At the PBEsol level, K$_2$FeRuS$_6$ (space group No. 160) shows an average volume per atom of 21 Å3/atom.